HSE06 hybrid DFT gives a regular O atom (as a self-trapping site) near the interface of amorphous HfO2 on amorphous SiO2 (site in the amorphous HfO2 film, 1.1 Å off interface 1, CN = 2 (Hf)) (remark: one site in one model; shallow levels aren't counted) a stable charge state at the VBM of amorphous HfO2 of 2 e and an equilibrium charge state at EF = EC in a-HfO2 of 0.00 e.

HSE06 hybrid DFT gives Al on Hf's site near the interface of amorphous HfO2 on amorphous Al2O3 (1.1 Å into the amorphous HfO2 from interface 2, at a site bonded to 6 O) (remark: one site in one model; shallow levels aren't counted; includes a wider rearrangement of the stack) a stable charge state at the VBM of amorphous HfO2 of 1 e and an equilibrium charge state at EF = EC in a-HfO2 of -1 e.